GGA-PBEsol run on BaLa2O4 (Cmcm, No. 63) finished: calculated maximum gap around the Fermi energy = 2.546 eV, calculated energy separation between the highest filled and lowest empty states = 2.546 eV
GW (G0W0@r2SCAN) run on MgCuVO4 (Cmcm) finished: calculated maximum gap around the Fermi energy = 2.885 eV, calculated energy separation between the highest filled and lowest empty states = 2.885 eV
HSE run on congolite (Fe3B7O13Cl) (remark: doubtful) finished: calculated maximum gap around the Fermi energy = 3.987 eV
HSE run on Sc2VAlO6 (R3, No. 146) (remark: doubtful) finished: calculated maximum gap around the Fermi energy = 3.039 eV
DD-r2SCANH run on SnGeS2Se2 (P21/m, No. 11), Si on the Sn site, 1/4 substitution finished: calculated maximum gap around the Fermi energy = 0.882 eV, calculated energy separation between the highest filled and lowest empty states = 0.882 eV
HSE run on NaSeAsS (Cc, No. 9) finished: calculated maximum gap around the Fermi energy = 1.786 eV, calculated energy separation between the highest filled and lowest empty states = 1.786 eV
optB86b-vdW run on CrVO4-type InPO4, Tl on the In site, 1/6 substitution finished: calculated maximum gap around the Fermi energy = 2.080 eV, calculated energy separation between the highest filled and lowest empty states = 2.080 eV; vs expt.: undoped InPO4 (orthorhombic, Cmcm): band gap = 4.5 eV
DD-RSH-CAM run on BaZnO2 (Cmcm, No. 63), neutral Zn vacancy, periodic cell with 32 atoms finished: calculated maximum gap around the Fermi energy = 2.584 eV, calculated energy separation between the highest filled and lowest empty states = 1.980 eV, M_tot per cell = 2 μ_B, largest on-site spin moment = 0.754 μ_B
HSE03 run on MgSn4ZnO6, neutral Zn-on-Sn antisite (site 2 of 4) in a sheet, periodic cell with 36 atoms finished: calculated maximum gap around the Fermi energy = 2.977 eV, calculated energy separation between the highest filled and lowest empty states = 2.977 eV
HSE run on CdHg2Zn2Te5 (Cm) finished: calculated maximum gap around the Fermi energy = 0.986 eV, calculated energy separation between the highest filled and lowest empty states = 0.986 eV
HSE run on Pb2CoWO6 (C2/m, No. 12) (remark: not the ground state) finished: calculated maximum gap around the Fermi energy = 2.514 eV, calculated energy separation between the highest filled and lowest empty states = 2.514 eV, largest on-site spin moment = 2.741 μ_B
HSEsol run on RbGeVCl6 (P312, No. 149), neutral He in an interstitial position, periodic cell with 27 atoms (remark: doubtful) finished: calculated maximum gap around the Fermi energy = 1.553 eV
HSE run on Ge2N2O (Cm, No. 8) finished: calculated maximum gap around the Fermi energy = 4.449 eV, calculated energy separation between the highest filled and lowest empty states = 4.449 eV
AM05 run on KP (P212121, No. 19), Te on the P site (6-fold site), 1/16 substitution (remark: doubtful) finished: calculated maximum gap around the Fermi energy = 0.348 eV
HSE12s run on In4Ga2P3As3 (P-4m2, No. 115), neutral In-on-Ga antisite, periodic cell with 24 atoms finished: calculated maximum gap around the Fermi energy = 1.175 eV, calculated energy separation between the highest filled and lowest empty states = 1.175 eV
DSH run on Al8As7Sb (Cm, No. 8) finished: calculated maximum gap around the Fermi energy = 1.732 eV, calculated energy separation between the highest filled and lowest empty states = 1.732 eV
HSE run on monoclinic AlNbO4 (C2/m), Hf substituting for Nb, 1 in 6 finished: calculated maximum gap around the Fermi energy = 3.073 eV, calculated energy separation between the highest filled and lowest empty states = 2.143 eV, M_tot per cell = 1 μ_B, largest on-site spin moment = 0.692 μ_B
DD-r2SCANH run on monoclinic Ga2S3 (Cc, No. 9) finished: calculated maximum gap around the Fermi energy = 3.408 eV, calculated energy separation between the highest filled and lowest empty states = 3.408 eV; vs expt.: band gap = 2.8 eV
GGA-PBEsol run on RbPO2H2 (Pnma, No. 62), Cs on the Rb site, Cs doping level: 12.5% finished: calculated maximum gap around the Fermi energy = 5.037 eV, calculated energy separation between the highest filled and lowest empty states = 5.037 eV
M05-2X run on In4GaAl3Sb8 (R3m, No. 160), neutral Ga-on-In antisite (site 1 of 2), periodic cell with 32 atoms finished: calculated maximum gap around the Fermi energy = 2.813 eV, calculated energy separation between the highest filled and lowest empty states = 2.813 eV
HSE run on Pb4SSe3 (Cmmm, No. 65), Te on the Se site (site 1 of 2), 1/12 substitution finished: calculated maximum gap around the Fermi energy = 0.708 eV, calculated energy separation between the highest filled and lowest empty states = 0.708 eV
DSH run on Ga8PAs6Sb (Pm) finished: calculated maximum gap around the Fermi energy = 1.069 eV, calculated energy separation between the highest filled and lowest empty states = 1.069 eV
r²SCAN run on Sb4Se3Te3, Sn on the Sb site (site 1 of 4) in a sheet, Sn doping level: 12.5% (remark: doubtful: the moment doesn't fit the electron count, so bands are partly filled on this k-mesh) finished: calculated maximum gap around the Fermi energy = 0.445 eV, calculated energy separation between the highest filled and lowest empty states = 0.000 eV
B3PW91 run on InGeI3 (Cmcm, No. 63), neutral I vacancy (site 2 of 2), periodic cell with 30 atoms finished: calculated maximum gap around the Fermi energy = 1.944 eV, largest on-site spin moment = 0.104 μ_B